DFT results

the NdGa₂ (10-11) [P6/mmm]/Cs₂PtC₂ (10-10) [P-3m1] interface was studied in r2SCAN+rVV10 with HSE06 band edges (remark: this method failed a lab check: a barrier's change between two metals on one substrate; 4f levels left out), where its electron barrier height equals 1.36 eV and its hole barrier height equals 0.157 eV.

Within r2SCAN+rVV10 with HSE06 band edges, the Al (111) [Fm-3m]/Ba₃P₂O₈ (0001) [R-3m] interface (remark: this method failed a lab check: a barrier's change between two metals on one substrate) is found to have an electron barrier height of 4.71 eV and a hole barrier height of 2.35 eV.